compound, space group, theory, remark, "E_mix (ref. ZrTi2N4 and ZrV2N4, both Cmcm) [meV atom⁻¹]"
Zr2Ti3VN8, Cm, r²SCAN, doubtful: the cell and its end members may not have kept one structure, -12.73